* AlBNP (P3m1): DFT (PBEsol) B0 171 GPa
* Y2PS (P4/mmm): DFT (PBEsol) B0 98 GPa